Simulation summary

formula & space group & method & result \\
\hline
CsPbPS4 & Pnma, orthorhombic & r2SCAN+rVV10 & theoretical density 4.30 g/cm3 \\
Ce5ThN6 & C2/m & DFT-r2SCAN & magnetic moment on the thorium atom 0.03 Bohr magnetons \\
NiNpSn2O8 & Cmmm, orthorhombic & r2SCAN+U & computed smallest direct gap 2.07 eV; computed band gap including spin-orbit coupling 1.94 eV \\
Rb2AlTe3O12 & R-3m, rhombohedral & DFT-r2SCAN & electric field gradient (EFG) Vzz at rubidium nuclei 0.74 ×10²¹ V/m²; η of the EFG at Rb 0.00; absolute value of eQV_zz/h at the rubidium nucleus 2.40 MHz; position of the highest-frequency peak in the rubidium NQR spectrum 1.20 MHz; electric field gradient (EFG) Vzz at aluminum nuclei -0.16 ×10²¹ V/m²; η of the EFG at Al 0.00 \\
YPt4ZnAl2 & R-3m, rhombohedral & DFT-r2SCAN & small-sphere absorption in water over the 400–700 nm range 21 μm²/μm³; small-sphere absorption in water over the 700–1350 nm range 3.8 μm²/μm³ \\
HfPdZnIn & F-43m & DFT-r2SCAN & imaginary part of the dielectric constant due to interband transitions at 0.5 eV 0.06; imaginary part of the dielectric constant due to interband transitions at 0.75 eV 3.8; imaginary part of the dielectric constant due to interband transitions at 1 eV 18; imaginary part of the dielectric constant due to interband transitions at 1.25 eV 21; imaginary part of the dielectric constant due to interband transitions at 1.5 eV 37; imaginary part of the dielectric constant due to interband transitions at 2 eV 15 \\
LiYbSe2 & P63/mmc & DFT-r2SCAN & DOS(EF) (with SOC) 0.65 per eV per atom \\
YMg4Zn2 & P42/mnm & DFT-r2SCAN & V/N 21.2 Å3/atom \\